{"formula": "cubic yttria", "sg": "No. 206", "case": "Al(Y)–Al(Y) pair, charge +1, spin 1/2, on the Y site with 6 O at a mean 2.28 Å and the Y site with 6 O at a mean 2.28 Å, about C1 symmetry, nucleus: Y with 6 O at 2.21 to 2.50 Å, 2.5 Å from the atom with the most spin, mean of 2 alike", "xc": "DFT-HSE06", "remark": "a lower, rearranged state exists; the isotropic part lacks core polarization", "smallest-magnitude principal component of A(⁸⁹Y) [MHz]": 4.38, "⁸⁹Y principal hyperfine coupling constant (intermediate in magnitude) [MHz]": 4.45, "⁸⁹Y HFC principal value (largest in magnitude) [MHz]": 4.97}
{"formula": "wurtzite AlN", "sg": "P63mc", "case": "Y on Al's site next to interstitial N, charge +2, spin 1/2, about C1 symmetry, nucleus: Y with 6 N at 2.11 to 3.10 Å, part of the defect, 2.35 Å from the atom with the most spin", "xc": "DFT-HSE06", "remark": "the isotropic part lacks core polarization", "smallest-magnitude principal component of A(⁸⁹Y) [MHz]": 2.42, "⁸⁹Y principal hyperfine coupling constant (intermediate in magnitude) [MHz]": 3.97, "⁸⁹Y HFC principal value (largest in magnitude) [MHz]": 4.51}
{"formula": "diamond-cubic germanium", "sg": "No. 227", "case": "Y(Ge) defect, at the measured lattice, charge 0, spin 1/2, about C3v symmetry, nucleus: Y with 10 Ge at 2.69 to 3.58 Å, part of the defect, 3.58 Å from the atom with the most spin", "xc": "DFT-HSE06", "remark": "this charge is never the stable one; probably depends on the cell's size; sensitive to the k-mesh; the isotropic part lacks core polarization", "smallest-magnitude principal component of A(⁸⁹Y) [MHz]": -49.3, "⁸⁹Y principal hyperfine coupling constant (intermediate in magnitude) [MHz]": -49.3, "⁸⁹Y HFC principal value (largest in magnitude) [MHz]": -53.1}